HISS predicts that CaScTaCu₂ (space group I4̄m2) (remark: doubtful: it relaxed to a cell whose proportions differ from the given one's by over 8%) has an electronic DOS in a window of about ±0.2 eV centered on the Fermi energy of 1.009 states/eV per atom.

r2SCAN gives CrC₂ (space group P6/mmm) (remark: not the ground state) an electronic DOS in a window of about ±0.2 eV centered on the Fermi energy of 0.350 states/eV per atom, a Fermi-surface average of vF of 4.331 10⁵ m/s, a spin polarization ratio near the Fermi energy of -24.19 % and a maximum local spin moment of 2.411 Bohr magnetons.

MS0 predicts that RuIr₂ (space group I4/mmm) (at the lattice parameters of RuPt₂) has an electronic DOS in a window of about ±0.2 eV centered on the Fermi energy of 0.826 states/eV per atom and a Fermi-surface average of vF of 6.536 10⁵ m/s.

optB88-vdW predicts that Sc₂Ag₃ (space group I4/mmm) (at 5 GPa) has an electronic DOS in a window of about ±0.2 eV centered on the Fermi energy of 0.702 states/eV per atom.

LDA+SOC predicts that Ru₄Al₃Sn (space group Pmmm) has an electronic DOS in a window of about ±0.2 eV centered on the Fermi energy of 0.728 states/eV per atom.

HSEsol predicts that Ta3Cu2 (space group I4/mmm) (at 4 GPa) has an electronic DOS in a window of about ±0.2 eV centered on the Fermi energy of 0.440 states/eV per atom.

MN12-SX predicts that Mo₂Ga₂C (space group P6₃/mmc) has an electronic DOS in a window of about ±0.2 eV centered on the Fermi energy of 0.271 states/eV per atom.

LDA gives PdCuSb₂ (space group P3̄m1) an electronic DOS in a window of about ±0.2 eV centered on the Fermi energy of 0.395 states/eV per atom and a Fermi-surface average of vF of 7.759 10⁵ m/s.

LDA gives ScZnIn2 (space group P4/mmm) an electronic DOS in a window of about ±0.2 eV centered on the Fermi energy of 0.341 states/eV per atom and a Fermi-surface average of vF of 7.621 10⁵ m/s.

HISS+SOC predicts that Mo2ReSSe5 (space group Cm) (-2.4% biaxial strain in the (001) plane) has an electronic DOS in a window of about ±0.2 eV centered on the Fermi energy of 0.355 states/eV per atom.

r2SCAN+rVV10 predicts that CoPdGe4 (space group R-3m) (-1% biaxial strain in the (0001) plane) has an electronic DOS in a window of about ±0.2 eV centered on the Fermi energy of 0.322 states/eV per atom, a total energy per atom referenced to zero strain of 0.686 meV per atom and a mean in-plane normal stress in the tension-positive convention of -0.092 GPa.

optB88-vdW gives Ti₃NiN (space group Cmcm) an electronic DOS in a window of about ±0.2 eV centered on the Fermi energy of 0.637 states/eV per atom.

SCAN+rVV10 gives LiS₈ (space group P1̄) (remark: doubtful: the cells may differ in a second way, such as a distortion that only some of them made, so their differences needn't come from the stated change) an electronic DOS in a window of about ±0.2 eV centered on the Fermi energy of 0.231 states/eV per atom.

r2SCAN+SOC gives CuZn3Te4 (space group P-43m) (-2% biaxial strain in the (110) plane) an electronic DOS in a window of about ±0.2 eV centered on the Fermi energy of 0.451 states/eV per atom.

HISS predicts that Ti₃S₂Te₄ (space group P3m1) (at 6 GPa) has an electronic DOS in a window of about ±0.2 eV centered on the Fermi energy of 0.240 states/eV per atom.

PBEsol predicts that Zr₃ZnAl₂ (space group P4/mmm) has an electronic DOS in a window of about ±0.2 eV centered on the Fermi energy of 0.861 states/eV per atom, an unscreened plasma energy averaged over polarisation directions of 4.666 eV, a bare in-plane plasma frequency ωp,ab of 5.195 eV, an intraband plasma energy for polarisation parallel to the c axis of 3.366 eV, a directionally averaged resistivity–mean free path product of 10.03 10⁻¹⁶ Ω m² and an in-plane ρ0 × λ (⊥ c) of 7.986 10⁻¹⁶ Ω m².